[DFT (LDA)] polar orthorhombic ZrO2 (space group 29) with cation-site Al at 6.25% and compensating O vacancies on 1.56% of the O sublattice, film orientation (001), 0% biaxial strain, single quasi-random Zr30Al2O63 supercell, lowest unconstrained path located for switching 32 formula units (remark: not checked against measurements): ferroelectric switching barrier = 22.3 meV per formula unit
[r2SCAN + defect scattering theory] TiSi (Pnma, #62), Al_Ti defect (remark: not checked against measurements; only the initial slope, as a whole at.% may add far less): Δρ_0,avg/c in the dilute limit = 49.3 μΩ cm per at.%, Δρ_0,a/c in the dilute limit = 53.1 μΩ cm per at.%, specific residual resistivity along the b axis (dilute limit) = 48.0 μΩ cm per at.%, c-axis residual resistivity per atomic percent in the dilute limit = 46.8 μΩ cm per at.%
[CCSD(T)//ωB97X-D3(BJ)] the gas-phase dissociative electron attachment e⁻ + Al(tBu)Cl2 → AlCl2⁻ + tBu (remark: not checked against measurements): thermochemical threshold at 0 K = 0.72 eV
[ωB97M-V//ωB97X-D3(BJ)] the gas-phase ion-pair formation e⁻ + Ge(vinyl)3 → Ge(vinyl)2⁺ + C2H3⁻ + e⁻ (remark: not checked against measurements): thermochemical threshold at 0 K = 9.37 eV
[rev-vdW-DF2] cyclo[CH(CH2CH3)CH2CH2CH2CH2CH2]* + * → cyclo[C(CH2CH3)CH2CH2CH2CH2CH2]* + H* over Ru(0001): length of the breaking C-H bond in the transition state = 1.62 Å, absolute value of the transition-state imaginary frequency, frozen slab = 896 cm⁻¹, net Bader charge of the adsorbate at the transition state = -0.09 e, ZPVE correction to the forward barrier height = -0.16 eV
[harmonic transition-state theory on r2SCAN+rVV10//rev-vdW-DF2] H-transfer step from adsorbed CH3CH2OH to the Rh(111) surface, CH3CH2OH* → CH2CH2OH* + H* (remark: the same calculation in rev-vdW-DF2 missed its lab check on barriers; the slab's lower magnetic state isn't used): log10 k_fwd (s⁻¹) at 200 °C = 7.0, log10 k_fwd (s⁻¹) at 300 °C = 7.9, log10 k_fwd (s⁻¹) at 400 °C = 8.5, base-10 logarithm of the per-site reverse rate constant in s⁻¹ at 300 °C and unit coverages = 6.7, log10 of the fraction of gas-phase collisions with the surface that lead to reaction at 300 °C = -0.6
[LAK on r2SCAN geometries] InAs (F-43m) with Zn on 3.12% of the In sites (5.6×10²⁰ cm⁻³), periodic array of neutral dopants, at the undoped r2SCAN+rVV10 lattice, no spin-orbit coupling (remark: the same calculation in HSE06 missed its lab check): increase in the optical absorption threshold energy = 0.343 eV, hole optical mass = 0.496 m_0, bare plasma energy = 1.24 eV
[DFT (r2SCAN)] cubic BAs (F-43m), vacancy of B, in its lowest form at each charge (remark: the spin is unsure; not checked against measurements): relaxation volume of the defect with charge -1, electron chemical potential at the VBM = -1.5 Å^3, relaxation volume (charge state -1, electron reservoir at the CBM) = -0.4 Å^3, min. slope of formation energy vs. (001) biaxial tensile strain across orientational variants of the defect, q = -1, E_F = VBM = -24 meV/%, maximum dE_f/dε over defect orientations for biaxial tensile strain in the (001) plane, q = -1, E_F at the VBM = 109 meV/%, lowest slope of formation energy vs. tensile strain among defect orientations, uniaxial stress along [110], charge -1, Fermi level at the valence band maximum = -12 meV/%, strain coefficient of the formation energy (tension positive) for uniaxial loading along [110] with free lateral relaxation, most positive over orientations, charge -1, Fermi level at E_V = 53 meV/%